DFT results

Pr₄O₄Se₃ in Amm2 / HSE06 / ΔHf -2.87 eV per atom
SnPbF₈ in Pmma / r2SCAN+rVV10 / total magnetic moment per atom 0.00 μ_B/atom